Computed values

Within r²SCAN+rVV10, FeRh₂In [P4/mmm] is found to have a net magnetic moment of 1.17 μB per atom.

Within MEAM (force field), Ti₅Ni₃ [P4/mmm] (+2.4% biaxial strain in the (001) plane) is found to have an energy relative to the unstrained cell of 6.784 meV/atom and a mean in-plane stress, positive in tension of 3.150 GPa.

CoRu2Pd [P4/mmm] was studied in r2SCAN (remark: doubtful), where its net magnetic moment equals 0.70 μB per atom.

Within AM05, HfPdBi [P-62m] is found to have a density of states within about 0.2 eV of the Fermi level of 0.760 states/eV per atom.

Within r²SCAN+rVV10, Mo4ZrSTe9 [Cm] is found to have a mean distance from the Mo site to its first shell of neighbours of 2.733 Å.

Within PBEsol+D3(BJ)-ATM+SOC, fcc Rn is found to have a calculated band gap of 3.40 eV.

Bi₃InS₆ [Cmc2₁] was studied in r2SCAN, where its formation energy equals -0.46 eV per atom.

Experimentally, unstrained Bi2S3 (Pnma) has a band gap of 1.3 eV (direct). Bi₂S₃ (bismuth(III) sulfide) [P31c] (+1.6% biaxial strain in the (0001) plane, other dimensions held) was studied in HSE06, where its calculated band gap equals 1.83 eV.